| crystal | symmetry | method | distance from the holes' edge to the other spin's [eV] |
|---|---|---|---|
| CsCuZn2Se3 | Ama2 | a calculation of effective masses (r2SCAN on HSE06's structure, without spin-orbit coupling) | 0.00 |